Q: What does r2SCAN give for an In atom (bonded to 5 O; 3.52 Å from the defect) at an O vacancy holding one H (charge -1; as H on metal; the missing O was bonded to 1 In, 1 Ga and 1 Zn; nearest metals Ga at 1.6 Å, In at 2.2 Å, Zn at 2.9 Å, In at 3.3 Å and In at 3.5 Å) in a-In–Ga–Zn–O with cation ratio In:Ga:Zn = 5:1:6 (remark: not checked against measurements; a learned potential made the glass; it may ionize in a larger cell; metals trap two of the electrons, and in HSE06 such forms are almost never as stable as charge +1; without the cell's charged background, about 0.2 eV higher per unit of positive charge; with the core hole its sign may differ)?
A: The initial-state In 1s binding-energy shift (relative to its element's mean in the defect-free film) is -0.01 eV and the initial-state In 1s binding-energy shift (relative to the same atom without the defect) is 0.04 eV.

Q: What does r2SCAN give for an In atom (bonded to 5 O; 3.07 Å from the defect) at an O vacancy holding one H (charge -1; as H on metal; the missing O was bonded to 3 In and 1 Ga; nearest metals Ga at 2.0 Å, In at 2.2 Å, In at 2.3 Å, In at 2.7 Å and In at 3.0 Å) in reduced-density amorphous InGaZnO4 (ρ = 5.53 g cm⁻³) (remark: not checked against measurements; a learned potential made the glass; metals trap two of the electrons, and in HSE06 such forms are almost never as stable as charge +1; without the cell's charged background, about 0.2 eV higher per unit of positive charge; with the core hole its sign may differ)?
A: The initial-state In 1s binding-energy shift (relative to its element's mean in the defect-free film) is -0.07 eV and the initial-state In 1s binding-energy shift (relative to the same atom without the defect) is 0.15 eV.